Computed values

Formula, Symmetry, Case, Functional, Remark, Result
wurtzite CSi, -, "rhodium-for-silicon substitution (RhSi), 1 out of 36", DFT-HSE06, -, computed HOMO-LUMO gap 0.000 eV
HfPt2S10Ta2, P-1, "neutral hafnium interstitial (Hf_i), 30 atoms per supercell", r2SCAN+D3(BJ)+SOC, -, density of electronic states g(E) within roughly 0.4 eV on either side of the Fermi level 0.257 states/eV per atom
Cu6Zn, R-3, "(10-11) face, 4.2 Å slab", DFT-r2SCAN, -, surface formation energy 1.86 J/m²
Ge2Mn3, R-3m, "(10-11) face, 16.8 Å slab", DFT-PBEsol, "doubtful: the cells may be in different spin or electronic states, so their differences needn't come from the stated change", total magnetic moment per atom 0.13 μB per atom
FeLiO6Sn2, R3, -, LDA+U, -, CBM effective mass 0.32 mₑ
GaSb2Ti5, I4/mcm, "(101) face, 11.5 Å slab", DFT-HSE06, -, computed bandgap energy 0.00 eV
CuSc6Te2, P-62m, -, rMS-RPBEl, -, volume per atom 22.4 Å3/atom
Au5Pd5Sr2, Pmmm, "silver-for-gold substitution (AgAu) (12-fold site), 1 out of 10", PET-OMAD-S (machine-learned potential), -, substitution energy E_sub 0.34 eV